Calculated properties

Calculations on a S_P center in monoclinic P₄O₃S₆ (space group #11) with the study of a defect in HSE06 (with r2SCAN+rVV10's lattice and size correction) yield a donor ionisation energy E_C − E_D calculated with HSE06 of 3.13 eV, a HSE06 defect acceptor level above the VBM of 2.01 eV and a min(E_T − E_V, E_C − E_T) for the deepest defect level in HSE06 of 2.01 eV.
Calculations on a Ge_Sb center in orthorhombic BiSbSe₃ (space group #62) with the study of a defect in HSE06 (with r2SCAN+rVV10's lattice and size correction) yield a donor ionisation energy E_C − E_D calculated with HSE06 of 0.80 eV, a HSE06 defect acceptor level above the VBM of 0.63 eV and a min(E_T − E_V, E_C − E_T) for the deepest defect level in HSE06 of 0.63 eV.